1. HfZr12Zn3 (P4/mmm), neutral C interstitial, 32-atom cell, from the pure elements: PBEsol E$_{f}$ -1.19 eV